Ru(0001) (clean surface), reaction Mo(cht)(CO)3 → Mo(cht)(CO)2* + CO* (Mo(cht)(CO)3 = tricarbonyl(cycloheptatriene)molybdenum), surface cell area 1.01 nm²; optB88-vdW//r2SCAN+rVV10 (remark: not checked against measurements); energy of the adsorbed products relative to the separated reactants: -4.00 eV
the reaction SiCl2OCH(CH2N(CH3)2)(CH3)* → SiClOCH(CH2N(CH3)2)(CH3)* + Cl* on Ni/Si-terminated NiSi(010) (axes b < a < c); rev-vdW-DF2 (remark: not checked against measurements; the surface itself rearranges); energy of reaction with all species adsorbed separately: -0.12 eV
clean Si(001)-(2×1), reaction SiH4(g) → SiH3* + H* (dissociative adsorption) at facing atoms of two dimer rows (bare Si and bare Si), 2.36 nm² supercell; r2SCAN+rVV10; change in activation energy on including ZPE, with the adsorbed state as the initial state: -0.01 eV; zero-point vibrational energy (ZPVE) correction to the TS energy, relative to the separated reactants: 0.03 eV; zero-point energy correction to the adsorption energy before reaction: 0.04 eV
Mo (space group Im-3m), free-standing 1.78 nm thick (110) film, 8 atomic layers; RPBE on rescaled r2SCAN geometries (remark: not checked against measurements); energy ΔE above the bulk crystalline phase (T = 0 K): 0.295 eV per atom; effective surface energy γ_eff at 0 K (excess energy per nominal area): 2.65 J/m2
an adlayer of atomic O on Si-terminated IrSi(011) (axes b < a < c), 1.57 nm² cell; RPBE//rev-vdW-DF2 (remark: not checked against measurements; the surface itself rearranges; at best metastable in rev-vdW-DF2; may be far too high, as forms that rebuild the surface were set aside); average formation energy per adsorbate at a coverage of 12.7 nm⁻², relative to gas-phase O2: -1.94 eV; average formation energy per adsorbate at a coverage of 13.3 nm⁻², relative to gas-phase O2: -1.92 eV; average formation energy per adsorbate at a coverage of 15.3 nm⁻², relative to gas-phase O2: -1.47 eV
amorphous In-Ga-Zn oxide (In:Ga:Zn = 1:1:2), O atom (neighbours Ga at 1.88 Å (which has 4 O), Zn at 1.96 Å (3 O), Zn at 2.06 Å (4 O), Zn at 2.17 Å (4 O); 2.98 Å from the defect) at an O vacancy holding one H (charge -1; as H on metal; the missing O was bonded to 1 In, 1 Ga and 2 Zn; nearest metals Zn at 2.0 Å, Ga at 2.0 Å, In at 2.1 Å, Zn at 2.3 Å and Zn at 3.4 Å); LAK on r2SCAN geometries (remark: such values missed their lab check; a learned potential made the glass; it may ionize in a larger cell; metals trap two of the electrons, and in HSE06 such forms are almost never as stable as charge +1); ¹⁷O quadrupolar coupling constant C_Q: 2.42 MHz; asymmetry parameter η of the electric field gradient tensor: 0.46
interstitial O in a stack of monoclinic ZrO2(010) between TiN(001) electrodes, 2.1 Å from the electrode's outer plane at interface 2, 9.2×10¹³ per cm²; PBEsol (remark: one site in one model; the defect moves or rebonds away from this site; includes a wider rearrangement of the stack; not checked against measurements); formation energy with EF at the electrode Fermi level, relative to O2 molecules: -5.23 eV
gaseous TaH2Cl3, name: trichlorodihydridotantalum; ωB97M-V//ωB97X-D3(BJ); weight of Cl-centered 3p orbitals in the vertical-ionization hole orbital: 49 %; weight of H-centered 1s orbitals in the vertical-ionization hole orbital: 33 %; weight of Ta-centered 5d orbitals in the vertical-ionization hole orbital: 16 %; RMS radius of the vertically ionized orbital: 2.1 Å